Calculated properties

HSE gives a neutral vacancy on the Ru sublattice (V_{Ru}) (next to 3 Pd, 2 Pt, 3 Ru and 5 Si) in ruthenium platinum palladium silicide (Ru₃PtPd₂Si₃) (Pm) (36-atom host supercell) a DOS near E_F (about ±0.4 eV) of 0.426 states/eV per atom.
GGA-PBEsol gives Ir substituting for Ta (Ir_{Ta}) in α-CTa₂ (P3̄m1) (Ir doping level: 5.56%) a DOS near E_F (about ±0.4 eV) of 0.335 states/eV per atom.
HSE predicts that Bi substituting for As (Bi_{As}) in As₂SiTi₃Zr₃ (P31m) (sublattice concentration 1/6) has a DOS near E_F (about ±0.4 eV) of 0.362 states/eV per atom.
r²SCAN+SOC gives a neutral Ba vacancy in BaTiH4 (R-3m) (42-atom cell) (remark: doubtful: the cells may differ in a second way, such as a distortion that only some of them made, so their differences needn't come from the stated change) a DOS near E_F (about ±0.4 eV) of 0.100 states/eV per atom.
DFT-LDA gives Cd substituting for Mg (Cd_{Mg}) in intermetallic MgIr₂In (Fm3̄m) (sublattice concentration 1/8) a DOS near E_F (about ±0.4 eV) of 0.376 states/eV per atom.
GGA-PBEsol gives intermetallic Hf₃Ru₄Al (Pmmm) a DOS near E_F (about ±0.4 eV) of 0.345 states/eV per atom, a G_Hill of 103.0 GPa, a VRH-averaged elastic modulus E of 266.6 GPa, an isotropic Poisson ratio (VRH) of 0.294, a longitudinal sound speed in the polycrystalline material of 5.258 km/s and a shear sound speed (polycrystalline) of 2.842 km/s.
r²SCAN gives Fe substituting for Rh (Fe_{Rh}) in intermetallic Ir₂Rh (Immm) (sublattice concentration 1/9) a DOS near E_F (about ±0.4 eV) of 0.964 states/eV per atom, a spin polarization near the Fermi level of 5.66 % and a largest local magnetic moment (spin contribution) of 3.166 Bohr magnetons.
r²SCAN predicts that a neutral vacancy on the In sublattice (V_{In}) (next to 1 As and 3 Sb) in As₂In₄NSb (R3m) (32-atom host supercell) has a DOS near E_F (about ±0.4 eV) of 0.246 states/eV per atom.